Computed values

When an isolated pair of neutral Cu and I atoms (lowest electronic state found, relative to the separate atoms) is calculated with scalar-relativistic r2SCAN (remark: not checked against measurements), the interaction energy (2.2 Å apart) is -3.056 eV.

We ran scalar-relativistic Hartree-Fock on the Ag–Tl pair (neutral atoms, isolated) (lowest electronic state found, relative to the separate atoms) (remark: not checked against measurements; lacks spin-orbit coupling, which matters here) and found that its interaction energy (1.2 Å apart) is 140.6 eV, its interaction energy (1.3 Å apart) is 93.45 eV, its interaction energy (1.4 Å apart) is 61.72 eV, its interaction energy (1.5 Å apart) is 40.48 eV, its interaction energy (1.6 Å apart) is 26.51 eV and its interaction energy (1.8 Å apart) is 11.34 eV.

We ran scalar-relativistic CCSD(T) on the Ba–Au pair (neutral atoms, isolated) (lowest electronic state found, relative to the separate atoms) (remark: not checked against measurements) and found that its interaction energy (1.6 Å apart) is 25.51 eV, its interaction energy (1.8 Å apart) is 10.21 eV, its interaction energy (2 Å apart) is 3.196 eV, its interaction energy (2.2 Å apart) is -0.086 eV and its interaction energy (2.4 Å apart) is -1.656 eV.

When the Ge–Sb pair (neutral atoms, isolated) (lowest electronic state found, relative to the separate atoms) is calculated with scalar-relativistic r2SCAN (remark: not checked against measurements), the interaction energy (0.3 Å apart) is 9839.6 eV, the interaction energy (0.35 Å apart) is 6634.8 eV, the interaction energy (0.4 Å apart) is 4688.2 eV, the interaction energy (0.45 Å apart) is 3310.5 eV, the interaction energy (0.5 Å apart) is 2368.1 eV and the interaction energy (0.6 Å apart) is 1314.4 eV.

We ran scalar-relativistic PBE0 on the He–Ga pair (neutral atoms, isolated) (lowest electronic state found, relative to the separate atoms) (remark: not checked against measurements) and found that its interaction energy (0.7 Å apart) is 52.47 eV, its interaction energy (0.8 Å apart) is 32.47 eV, its interaction energy (0.9 Å apart) is 20.39 eV, its interaction energy (1 Å apart) is 13.06 eV, its interaction energy (1.1 Å apart) is 8.569 eV and its interaction energy (1.2 Å apart) is 5.766 eV.

We ran scalar-relativistic Hartree-Fock on the Mg–Pt pair (neutral atoms, isolated) (lowest electronic state found, relative to the separate atoms) (remark: not checked against measurements; lacks spin-orbit coupling, which matters here) and found that its interaction energy (1.5 Å apart) is 12.65 eV, its interaction energy (1.6 Å apart) is 7.987 eV, its interaction energy (1.8 Å apart) is 2.900 eV, its interaction energy (2 Å apart) is 0.784 eV and its interaction energy (2.2 Å apart) is -0.376 eV.

When the He–Y pair (neutral atoms, isolated) (lowest electronic state found, relative to the separate atoms) is calculated with scalar-relativistic PBE0 (remark: not checked against measurements), the interaction energy (2.2 Å apart) is 0.374 eV, the interaction energy (2.4 Å apart) is 0.271 eV, the interaction energy (2.6 Å apart) is 0.199 eV, the interaction energy (2.8 Å apart) is 0.144 eV, the interaction energy (3 Å apart) is 0.100 eV and the interaction energy (3.25 Å apart) is 0.059 eV.

We ran scalar-relativistic LDA on the Mg–Co pair (neutral atoms, isolated) (lowest electronic state found, relative to the separate atoms) (remark: not checked against measurements) and found that its interaction energy (1.6 Å apart) is 2.587 eV, its interaction energy (1.8 Å apart) is 0.400 eV, its interaction energy (2 Å apart) is -0.456 eV and its interaction energy (2.2 Å apart) is -1.044 eV.

When the He–Hf pair (neutral atoms, isolated) (lowest electronic state found, relative to the separate atoms) is calculated with scalar-relativistic LDA (remark: not checked against measurements; lacks spin-orbit coupling, which matters here), the interaction energy (0.6 Å apart) is 137.1 eV, the interaction energy (0.7 Å apart) is 81.48 eV, the interaction energy (0.8 Å apart) is 50.58 eV, the interaction energy (0.9 Å apart) is 32.13 eV, the interaction energy (1 Å apart) is 20.49 eV and the interaction energy (1.1 Å apart) is 12.96 eV.

We ran scalar-relativistic ωB97M-V on an isolated pair of neutral He and Sb atoms (lowest electronic state found, relative to the separate atoms) (remark: not checked against measurements) and found that its interaction energy (0.8 Å apart) is 58.17 eV, its interaction energy (0.9 Å apart) is 36.99 eV, its interaction energy (1 Å apart) is 23.71 eV, its interaction energy (1.1 Å apart) is 15.41 eV, its interaction energy (1.2 Å apart) is 10.23 eV and its interaction energy (1.3 Å apart) is 6.987 eV.

When the B–In pair (neutral atoms, isolated) (lowest electronic state found, relative to the separate atoms) is calculated with scalar-relativistic CCSD(T) (remark: not checked against measurements), the interaction energy (0.125 Å apart) is 11137.9 eV, the interaction energy (0.15 Å apart) is 8113.4 eV, the interaction energy (0.2 Å apart) is 4798.4 eV, the interaction energy (0.25 Å apart) is 3027.6 eV, the interaction energy (0.3 Å apart) is 1989.0 eV and the interaction energy (0.35 Å apart) is 1361.8 eV.

When an isolated pair of neutral Br atoms (lowest electronic state found, relative to the separate atoms) is calculated with scalar-relativistic CCSD(T) (remark: not checked against measurements), the interaction energy (2 Å apart) is -1.061 eV and the interaction energy (2.2 Å apart) is -2.001 eV.